PuBr3-type NpBr₃ was studied in r²SCAN+rVV10, where its total magnetic moment per atom equals 0.0 μ_B/atom. BaV₂Cl₆ in #162 was studied in r²SCAN+U+rVV10, where its total magnetic moment per atom equals 0.7 μ_B/atom. usovite-type Ba₂CaCoFe₂F₁₄ was studied in r²SCAN+U, where its total magnetic moment per atom equals 0.3 μ_B/atom. Within r²SCAN+U+rVV10, In₂VBr₆ in #146 is found to have a total magnetic moment per atom of 0.0 μ_B/atom. BaZn₂F₇ in #65 was studied in r²SCAN, where its total magnetic moment per atom equals 0.1 μ_B/atom. Within r²SCAN, Ba₄Sr₃ in #139 is found to have a total magnetic moment per atom of 0.0 μ_B/atom. Ag₃GaBr₂F₆ in #12 was studied in r²SCAN, where its total magnetic moment per atom equals 0.0 μ_B/atom. Within r²SCAN+U+rVV10, KLiMoCl₆ in #9 is found to have a total magnetic moment per atom of 0.2 μ_B/atom. Within r²SCAN, BaCa₃Pd in #8 is found to have a total magnetic moment per atom of 0.1 μ_B/atom. Within r²SCAN, SrCo₄In₆ in #42 is found to have a total magnetic moment per atom of 0.5 μ_B/atom. Sr₃Fe₂RuO₉ in #123 was studied in r²SCAN+U, where its total magnetic moment per atom equals 0.0 μ_B/atom. Within r²SCAN, LiGdNiGe in #216 is found to have a total magnetic moment per atom of 0.0 μ_B/atom. Within r²SCAN, CrSbS₂ in #166 is found to have a total magnetic moment per atom of 0.0 μ_B/atom. Within r²SCAN, Rb2PaPuO6 in P4/mmm is found to have a total magnetic moment per atom of 0.0 μ_B/atom. Within r²SCAN, MoCrAl in #107 is found to have a total magnetic moment per atom of 0.0 μ_B/atom. Na₂NpO₃ in #12 was studied in r²SCAN+U, where its total magnetic moment per atom equals 0.5 μ_B/atom.